DFT results

With DFT-r2SCAN, we obtain for an O atom (bonded to 2 In and 1 Ga; 2.50 Å from the defect) at an O vacancy (charge +2; the missing O was bonded to 4 In; nearest metals In at 2.2 Å, In at 2.3 Å, In at 2.3 Å, In at 2.5 Å and In at 3.6 Å) in amorphous oxide of In and Ga in the atomic ratio 2:1 (remark: such values missed their lab check; a learned potential made the glass) a ¹⁷O quadrupolar coupling constant C_Q of 4.66 MHz and an EFG tensor asymmetry of 0.63.
Calculations on an O atom (bonded to 1 Ga and 2 Zn; 2.50 Å from the defect) at an O vacancy (charge 0; the missing O was bonded to 2 Ga and 1 Zn; nearest metals Zn at 1.5 Å, Ga at 1.9 Å, Ga at 2.4 Å, Ga at 2.9 Å and Zn at 3.2 Å) in amorphous oxide of Ga and Zn in the atomic ratio 1:2 with DFT-r2SCAN (remark: such values missed their lab check; a learned potential made the glass; includes a lasting rearrangement of the glass) yield a ¹⁷O quadrupolar coupling constant C_Q of 4.51 MHz and an EFG tensor asymmetry of 0.08.